Within SevenNet-0 (machine-learned potential), tetragonal Mn3Pt12Cu (space group No. 123) is found to have an elastic constant C44 of 50.86 GPa, a Poisson's ratio (Hill average) of 0.409, a longitudinal speed of sound in a polycrystal of 3.953 km/s, a transverse speed of sound in a polycrystal of 1.549 km/s and an elastic Debye temperature of 211.1 K. tetragonal Pt5NiAu4 (space group No. 123) was studied in EAM (force field) (remark: doubtful: it relaxed to a cell whose proportions differ from the given one's by over 8%), where its elastic constant C44 equals 59.40 GPa, its Poisson's ratio (Hill average) equals 0.413, its longitudinal speed of sound in a polycrystal equals 3.700 km/s, its transverse speed of sound in a polycrystal equals 1.421 km/s and its elastic Debye temperature equals 193.4 K.